DFT results

According to r²SCAN+rVV10, a statistically disordered mixed crystal of ZrO₀.₀₆₁Se₁.₉₃₉ (space group P3̄m1) (remark: The cell didn't keep the structure that is given, since its atoms moved up to 0.9 Å from their sites, so its values are those of a distorted form) has a formation energy of -1.62 eV/atom.